At the ωB97X-D3(BJ) level, the reactant complex of the gas-phase silylation Ti(N(CH3)2)4 + SiH2Cl2 → Ti(N(CH3)2)3(SiHCl2) + HN(CH3)2 (in the singlet electronic state) shows a separation of the hydrogen and nitrogen atoms between which the reaction forms a bond of 2.43 Å and a H-N Mayer bond order (bond formed by the reaction) of 0.00.